Compound, Space group, System, Functional, Remark, Surface energy per unit area [J/m²]
(001) ThCr2Si2-type BaRh2As2 surface, I4/mmm, -, r²SCAN+rVV10, -, 0.8
(10-10) SrBe3O4 surface, P-62c, -, r²SCAN+rVV10, -, 1.4
(210) κ-Co3AlC surface, Pm-3m, -, DFT-r2SCAN, -, 2.4
WMo7N12, C2, (001) surface, DFT-r2SCAN, -, 2.3
(0001) Y5Sn3 surface, P63/mcm, -, DFT-r2SCAN, -, 1.1
(211) B2 HfPt surface, Pm-3m, -, DFT-r2SCAN, perhaps lowered by a distortion, 1.4
Pt2TiSn, Fm-3m, (110) surface, r²SCAN+rVV10, perhaps lowered by a distortion, 1.3
IrAuBe2, Fm-3m, (110) surface, DFT-PBE, -, 1.5